{"compound": "Ti2AgCuGa2", "space_group": "P-6m2", "system": "at 12 GPa", "method": "HSE", "lowest optical phonon at the zone centre (negative if imaginary) [cm⁻¹]": 82.51}
{"compound": "trigonal ordered Nb₀.₅Ta₀.₅S₁.₅Se₀.₅", "space_group": "P3m1", "method": "rVV10", "density of states within about 0.2 eV of the Fermi level [states/eV per atom]": 0.616, "shear modulus (Hill average) [GPa]": 29.38, "Young's modulus (Hill average) [GPa]": 72.84, "elastic constant C11 [GPa]": 143.4, "elastic constant C12 [GPa]": 31.09, "elastic constant C13 [GPa]": 16.36}